Computed values

According to HISS+SOC, the (101) surface of Sc3Rh2Al in P4/mmm (12.3 Å film) has a computed band gap of 0.0 eV.
At the r²SCAN level, a neutral V_Zr center (site 2 of 2) in Zr3Ta5C8 in C2/m, #12 (48-atom supercell) shows a N(E) within ~0.4 eV of EF of 0.247 states/eV per atom.
At the r²SCAN level, an As_Ge center in L12 Fe3Ge (1 out of 8) (remark: doubtful) shows a total spin moment ms of the cell of 63.12 Bohr magnetons.
At the LDA level, a Ga_Si center in Y3FeAl3Si2 in P-62m, #189 (1 out of 6) (remark: doubtful: it includes the strain energy of another functional's geometry) shows a substitution energy E_sub of 0.4 eV.
At the LDA (VWN) level, Sc4AlInN6 in Cmmm, #65 (remark: doubtful) shows a mh* (harmonic average over directions) of 0.352 m0.
According to evGW0@r2SCAN, IrRh3P8 in P1, #1 has a median ħω of optical transitions of 4.380 eV.
According to r²SCAN, a Sb_Sn center in Au4Sn3 in I-43d, #220 (1 out of 12) has a N(E) within ~0.4 eV of EF of 0.349 states/eV per atom.
According to AM05, an Au_Cu center (site 2 of 3) in Y6CoCu5 in C2/m, #12 (1 out of 10) (remark: doubtful: it includes the strain energy of another functional's geometry) has a substitution energy E_sub of -1.2 eV.